DFT results

We ran RPBE//rev-vdW-DF2 on the reaction Al(CH3CH(CH2)CH3)3(g) + Ru(tmm)(CO)3(g) → RuAl(s) + 3 CH3C(CH2)CH3(g) + 4/3 CH3CCH(g) + 3 CO(g) + 11/6 H2(g) (tmm: trimethylenemethane) (remark: this method missed its lab check, putting depositions too far uphill) and found that its E_elec(products) − E_elec(reactants) is 4.09 eV, its ΔrG at 200 °C, pi = 1 bar for every gas is -1.80 eV, its ΔrG at 300 °C, pi = 1 bar for every gas is -2.87 eV and its ΔrG at 400 °C, pi = 1 bar for every gas is -3.93 eV.